Simulation summary

Mn2CuCs3Cl9 (#12) was studied in r2SCAN+U+rVV10 shifted to the HSE06 gap, where its calculated onset above band gap equals 0.00 eV, its onset of direct absorption at 10 per μm equals 2.04 eV and its efficiency of an ideal solar cell 0.5 μm thick by direct absorption equals 31.1 %.
Ti5O9 (#1) was studied in r2SCAN+U shifted to the HSE06 gap, where its calculated onset above band gap equals 0.12 eV, its onset of direct absorption at 10 per μm equals 1.33 eV, its direct absorption at 589 nm equals 19 per μm and its efficiency of an ideal solar cell 0.5 μm thick by direct absorption equals 28.6 %.
PuAc2Ba3N6 (#12) was studied in r2SCAN shifted to the HSE06 gap, where its calculated onset above band gap equals 0.01 eV, its onset of direct absorption at 10 per μm equals 1.90 eV, its direct absorption at 589 nm equals 12 per μm and its efficiency of an ideal solar cell 0.5 μm thick by direct absorption equals 30.9 %.
BaFePoO6 (C2) was studied in r2SCAN+U shifted to the HSE06 gap, where its calculated onset above band gap equals 0.12 eV, its onset of direct absorption at 10 per μm equals 3.08 eV, its direct absorption at 589 nm equals 6.9 per μm and its efficiency of an ideal solar cell 0.5 μm thick by direct absorption equals 18.7 %.
Pa2Tl3LiSe6 (#12) was studied in r2SCAN+rVV10 shifted to the HSE06 gap, where its calculated onset above band gap equals 0.30 eV, its onset of direct absorption at 10 per μm equals 4.00 eV, its direct absorption at 589 nm equals 0.00 per μm and its efficiency of an ideal solar cell 0.5 μm thick by direct absorption equals 13.9 %.
Sr2BiCoO6 (I4/m) was studied in r2SCAN+U shifted to the HSE06 gap, where its calculated onset above band gap equals 0.63 eV, its onset of direct absorption at 10 per μm equals 2.92 eV, its direct absorption at 589 nm equals 0.00 per μm and its efficiency of an ideal solar cell 0.5 μm thick by direct absorption equals 7.4 %.
ZrCrSr2O6 (#87) was studied in r2SCAN+U shifted to the HSE06 gap, where its calculated onset above band gap equals 0.81 eV, its onset of direct absorption at 10 per μm equals 3.41 eV, its direct absorption at 589 nm equals 0.012 per μm and its efficiency of an ideal solar cell 0.5 μm thick by direct absorption equals 5.8 %.
NpPbAg2Cl8 (#2) was studied in r2SCAN+rVV10 shifted to the HSE06 gap, where its calculated onset above band gap equals 0.23 eV, its onset of direct absorption at 10 per μm equals 4.90 eV, its direct absorption at 589 nm equals 0.00 per μm and its efficiency of an ideal solar cell 0.5 μm thick by direct absorption equals 11.8 %.